Calculated properties

With r²SCAN, we obtain for a carbon–fluorine defect pair (C_O–F_O) in sapphire (aluminum(III) oxide) (most stable geometry for each charge state) (remark: the spin is unsure; its two charges lie on unlike sites or axes; not checked against measurements) a charge-state transition level (+/0) referenced to the VBM of 2.32 eV, a rate of change with pressure of E_T − E_V for the (+1/0) level of 4 meV/GPa and a rate of change with pressure of E_C − E_T for the (+1/0) level of 46 meV/GPa.